Calculated properties

Q: What does transition-state theory on rev-vdW-DF2//r²SCAN+rVV10 give for the reaction Mo(CO)6 → Mo(CO)5* + CO* at a full inhibitor layer of benzotriazole (bound by benzotriazole → C6H5N3*; 2.0 per nm²), less one molecule per cell, on bare tungsten(110) (1.48 nm² cell, gas at 10 Pa) (remark: not checked against measurements; an upper limit; other bonds change too; with estimated vibrations)?
A: The log10 of the net rate per site in s⁻¹, ignoring competing reactions (150 °C) is 4.2, the log10 of the net rate per site in s⁻¹, ignoring competing reactions (250 °C) is 4.2 and the log10 of the net rate per site in s⁻¹, ignoring competing reactions (350 °C) is 4.1.